Calculated properties

| Compound | Space group | System | Functional | Remark | Result |
|---|---|---|---|---|---|
| Hf2Pt3S7Se3 | - | sheet | HSE | doubtful | VBM depth below vacuum 6.01 eV |
| K2AuCoO4 | Amm2 | (010) surface, 8.8 Å film | GGA-PBEsol | - | maximum atom-resolved spin moment 1.509 Bohr magnetons |
| orthorhombic BaCoO₃ | Cmcm, No. 63 | (100) face, slab thickness = 8.5 Å | r²SCAN | - | mean density of states in a window of roughly ±0.2 eV centred on EF 0.175 states/eV per atom; spin polarization P close to the Fermi level 49.37 %; maximum atom-resolved spin moment 1.984 Bohr magnetons |
| orthorhombic Cu₄Zn₂AlGa₃ | Pmm2, No. 25 | - | SevenNet-l3i5 (machine-learned potential) | - | mixing energy relative to Cu₂ZnAl₂ and Cu₂ZnGa₂ in the Pmmn structure -1.474 meV per atom |
| monoclinic ScAgF₄ | P2₁/c, No. 14 | - | HISS | - | calculated energy gap 5.16 eV |
| rhombohedral Ga₄NP₃ | R3m, No. 160 | Sb_{P} defect (site 2 of 3), on 1 of 12 sublattice sites | r²SCAN | - | lattice parameter a 3.737 Å; lattice constant c 36.66 Å; ⟨d⟩ from the doped site to its 4 NNs 2.513 Å; relative change in volume per atom 2.689 % |
| triclinic Ba₂Ag₂Se₃ | P1̄, No. 2 | Cd_{Ag} defect (site 2 of 2), on 1 of 8 sublattice sites | MACE-MPA-0 (machine-learned potential) | - | ΔE_sub -0.01 eV |
| monoclinic BaVAs₂O₈ | C2/m, No. 12 | - | r2SCAN+SOC | - | maximum atom-resolved spin moment 0.989 Bohr magnetons; magnitude of the largest atomic orbital magnetic moment 0.024 Bohr magnetons |